According to r2SCAN+U, Ca1 Co1 F6 Ni1 (space group P4$_2$nm) has an incompressibility of 101 GPa.